DFT results

According to LAK, monoclinic Ga<sub>2</sub>B<sub>2</sub>AsBi<sub>3</sub> [No. 5] (remark: doubtful: it includes the strain energy of another functional's geometry) has an energy of mixing from Ga4AsBi3 and B4AsBi3 in the I-42m structure of 76.03 meV/atom.